DFT results

When an O atom (bonded to 1 In, 1 Ga and 1 Zn at 1.83 to 2.07 Å) (the lower in coupling of 2 such) in InGaZnO<sub>4</sub> quenched into the amorphous state at 270 K ps⁻¹ (pristine, quenched model 1) is calculated with LAK on r2SCAN geometries (remark: such values missed their lab check; a learned potential made the glass), the electric quadrupole coupling constant C_Q of the O-17 nucleus is -5.31 MHz.